DFT results

* TiNiSi-type LaPdSn: r2SCAN shortest Pd–Sn distance 2.76 angstrom, shortest La–Pd distance 3.18 angstrom
* tetragonal Mg2CrRh5B2 (P4/mbm): r2SCAN (remark: metallic, and in good metals electrons carry most of the heat) B/G 2.03, longitudinal acoustic velocity 6.09 km/s, speed of sound (transverse waves) 3.32 km/s, v_m 3.70 km/s, Debye temperature 471 K, theoretical minimum κ_L 1.3 W/m·K
* rhombohedral CaIn2As2 (R-3m): r2SCAN+rVV10 bulk modulus 55 GPa
* monoclinic Y6Te2Se (C2/m): r2SCAN+rVV10 mean net atomic charge of Y from Bader analysis 0.89 e, mean net atomic charge of Te from Bader analysis -1.78 e, mean net atomic charge of Se from Bader analysis -1.77 e
* Ca3Cr3(PO4)4 (P-1): r2SCAN+U ΔE_hull 25 meV/atom, density ρ 3.28 g/cm³
* monoclinic CaMo(BO3)2 (C2/c): HSE06 calculated minimum direct band gap 2.16 eV
* Mg2Al2Po5 (P-3m1): HSE06 calculated band-gap energy 0.24 eV
* rhombohedral Ag7PdF12 (R-3): r2SCAN μ_Pd -0.03 μ_B
* monoclinic Tm4PbPo4 (C2/m): r2SCAN+rVV10 formation energy from the elements -1.15 eV atom⁻¹
* tetragonal La2Pd3InGa4 (P-4m2): r2SCAN Bader volume averaged over La sites 22.5 Å^3, Bader volume averaged over Pd sites 22.6 Å^3, Bader volume averaged over In sites 21.8 Å^3, Bader volume averaged over Ga sites 17.4 Å^3
* hexagonal BaPuN2 (P63/mmc): r2SCAN imaginary dielectric function ε_2 (interband only) at 3 eV 5.0, imaginary dielectric function ε_2 (interband only) at 5 eV 6.9
* Li3InH6 (P21/c): r2SCAN electron effective mass in a direction tilted 7 degrees from the c axis 0.26 mₑ, electron effective mass along the b axis 2.2 mₑ, electron effective mass m* along a direction tilted 7° from the reciprocal axis a* 2.5 mₑ